DFT results

- Ca12Pd6Sn [Im-3], 119Sn Mössbauer spectrum: r²SCAN isomer shift against CaSnO3 or SnO2 (Sn) 1.84 mm/s, quadrupole splitting (Sn) 0.00 mm/s
- BaHg$_{4}$ [I4/mmm, no. 139]: r²SCAN permittivity at 633 nm (ε1) -10, permittivity at 633 nm (ε2) 21